Calculated properties

r2SCAN ΔSCF on r2SCAN+rVV10 geometries gives a C atom (bonded to 3 H and N; one of 8 alike) of intact adsorbed Hf(NMe2)4 on hydroxylated m-ZrO2(-111) slab with 4.5 bridge-bonded OH per nm² of surface (coverage = 0.75/nm2) (remark: its lab check passed, but had no case like this; a bond of the surface opens) a C 1s core ionization energy (relative to the vacuum level of the surface with no adsorbate, calibrated using one experimental peak) of 289.85 eV. RPBE on r2SCAN geometries gives Mn migration by the vacancy mechanism in Ni2Al3 (P-3m1) (on Al's site, paired with a vacancy of Al) (remark: not checked against measurements; an upper bound; activation energies built on it missed their lab check) an in-plane migration barrier, (001) plane of 0.65 eV, an upper bound on the migration barrier for three-dimensional diffusion of 1.02 eV and an energy of the highest solute–vacancy exchange transition state above the lowest-energy solute–vacancy pair of 0.63 eV. HISS predicts that Pt on a lattice site adjacent to S on a lattice site in diamond cubic Si (Fd-3m) (net magnetization 1 μB (q = +1), 2 μB (q = 0)) (remark: the spin is unsure; such barriers missed their lab check, and real ones can be far lower) has a ΔE_b for e⁻ capture (Marcus), initial charge state +1 of 0.34 eV and a hole capture barrier from Marcus theory (initial charge state 0) of 0.91 eV. r2SCAN+rVV10 predicts that a 3-atom Sb cluster on bare TiC(100) (unreacted with the surface) (remark: this method missed its lab check) has a flat-lying to heaped or upright conversion energy of 1.42 eV. DD-PBE0 predicts that a molecule of O2 occupying an interstice in an amorphous oxide of In and Zn in the atomic ratio 1:1 (at a site beside a void where it rests at charge 0 as a triplet O2 molecule, with O–In at 2.58 Å and O–Zn at 2.19 Å) (remark: a learned potential made the glass; not checked against measurements, and a related check on crystals missed; one site in one model; includes a lasting rearrangement of the glass) has a (−1/−2) charge transition level below the CBM of 0.32 eV. rev-vdW-DF2 predicts that *CHCHCHCCHCH → *CHCHCCHCHC + *H over Rh(100) has a d_TS(C-H), breaking bond of 1.48 angstrom, an imaginary frequency of the transition state (magnitude, rigid slab) of 694 1/cm, a total net Bader charge of the adsorbed species in the TS geometry of -0.70 e and a ZPE correction to E_a,fwd of -0.19 eV. rev-vdW-DF2 gives the band of the O-H stretch of OH bonded to Hf and Si (one mode per cell) at the reacting site after the step O-H* + Hf(OiPr)4 → O-Hf(OiPr)3* + iPrOH on α-cristobalite SiO2(101) slab bearing 4.9 single silanols (≡Si-OH) per square nanometer of surface (lateral cell size 1.6 nm²) (remark: such values missed their lab check in r2SCAN+rVV10; the product may have lower forms) a harmonic normal-mode frequency of 3584 1/cm. DFT-r2SCAN gives chlorine trapped by the cobalt vacancy in CoSi (P213) (Cl adjacent to 5 Si and 2 Co) a shortest chlorine-silicon distance of 2.15 angstrom, a shortest chlorine-cobalt distance of 2.17 angstrom and a distance from Cl to the nearest ideal Co lattice site (vacant) of 0.72 angstrom. G0W0@ωB97X-D3(BJ)//ωB97X-D3(BJ) predicts that gaseous W(CO)5(thf) (name: pentacarbonyl(tetrahydrofuran)tungsten) (remark: not checked against measurements) has an electron binding energy of occupied level 19, numbered downward from the highest with degenerate levels taken together of 18.1 eV, an electron binding energy of occupied level 20, numbered downward from the highest with degenerate levels taken together of 18.3 eV, an electron binding energy of occupied level 21, numbered downward from the highest with degenerate levels taken together of 18.9 eV, an electron binding energy of occupied level 22, numbered downward from the highest with degenerate levels taken together of 20.8 eV, an electron binding energy of occupied level 23, numbered downward from the highest with degenerate levels taken together of 20.8 eV and an electron binding energy of occupied level 24, numbered downward from the highest with degenerate levels taken together of 24.9 eV. DFT-PBEsol gives an uncharged 180° domain wall in an NbOI2-type monolayer of NbOFCl (F above, Cl below) (started within a pair of chains, two walls per 4 cells) (remark: not checked against measurements; the wall may be at a saddle, and functionals differ widely) a wall line energy γ_DW (negative values indicate a preference for stripes) of -0.66 meV/Å, a domain-wall width from the steepest row-to-row gradient of 2.7 angstrom and a polar displacement ratio u_max/u_0 (peak between walls over uniform layer) of 1.03. DFT-r2SCAN gives a Zn atom (bonded to 5 O; to 4 O without the defect; 2.47 Å from the defect) at interstitial H (charge -1; as a hydroxyl; nearest metals Zn at 2.2 Å, Zn at 2.3 Å, Zn at 2.4 Å, Zn at 2.4 Å and Zn at 2.5 Å) in amorphous indium zinc oxide with an atomic In:Zn ratio of 1:5 (remark: not checked against measurements; a learned potential made the glass; metals trap two of the electrons, and in HSE06 such forms are almost never as stable as charge +1; includes a lasting rearrangement of the glass; without the cell's charged background, about 0.2 eV higher per unit of positive charge; with the core hole its sign may differ) a Zn 1s XPS binding energy shift (initial-state approximation) referenced to the mean of all Zn sites in the defect-free film of -0.34 eV and a defect-induced initial-state shift in the Zn 1s binding energy of the same atom of -0.28 eV. r2SCAN on r2SCAN+rVV10 geometries gives an N atom (in C11H24HfN3, which has no bond to the surface; bonded to 2 C and Hf; one of 2 alike) of reacted HfCp(NMe2)3 (turned into C11H24HfN3 (with H from the slab, with no bond to the surface)) on fully oxygen-covered TiN(111), with the O adatoms extending the N sublattice and a third of them carrying H (coverage = 0.62/nm2) (remark: an idealized termination; other products may be lower) a Bader charge on N in the ground state of -1.28 e and a range (max − min) of N 1s shifts over like atoms in the initial-state approximation of 0.12 eV. r2SCAN-D4//ωB97X-D3(BJ) predicts that an intermediate in the gas-phase formation of MoO2BrCl and TiBrCl3 from MoO2Br2 and TiCl4 via ligand exchange (singlet, whose only reacting bonds are the old Mo-Br and the new Mo-Cl, off the path) (remark: not checked against measurements) has a H(298 K) − ΣH(free reactants, 298 K) of -4.0 kJ/mol. DFT-HSE06 gives a Na substitutional on Cd adjacent to a Cd vacancy in zinc-blende CdTe (lowest-energy structure taken separately for each charge) (remark: the pair may not be bound; not checked against measurements) a thermodynamic transition level ε(-1/-3) relative to the valence band maximum at a hydrostatic volumetric strain of -1.5% of 1.114 eV, a thermodynamic transition level ε(-1/-3) relative to the valence band maximum at a hydrostatic volumetric strain of +1.5% of 1.126 eV, a (-1/-3) transition level above the valence band maximum under -2% biaxial (001) in-plane strain, for the lowest-energy orientation of 1.124 eV, a (-1/-3) transition level above the valence band maximum under +2% biaxial (001) in-plane strain, for the lowest-energy orientation of 1.060 eV, a CTL (-1/-3) from the valence band edge at -1% strain, [110] uniaxial loading, most favourable orientation of 1.110 eV and a CTL (-1/-3) from the valence band edge at +1% strain, [110] uniaxial loading, most favourable orientation of 1.105 eV. DFT (LDA) gives polar Pca2₁ HfO2 containing Gd on 6.25% of cation sites together with compensating O-site vacancies on 1.56% of O sites (-2% biaxially strained (111) film, disorder represented by a single Hf30Gd2O63 SQS, concerted polarization flip along the tetragonal pathway) (remark: the same calculation in r2SCAN+rVV10 missed its lab check; real films switch at far lower fields) an intrinsic E_c from the steepest slope of the path (forward) of 7.7 MV/cm and an intrinsic E_c from the steepest slope of the path (backward) of 9.1 MV/cm. ωB97M-V//r2SCAN+rVV10 gives the etch reaction SrF2(s) + NH3(g) → SrF(NH2)(g) + HF(g) of bulk crystalline SrF2 (Fm-3m) (remark: only r2SCAN+rVV10 has a lab check's verdict) an overall energy of reaction per atom etched of 6.28 eV.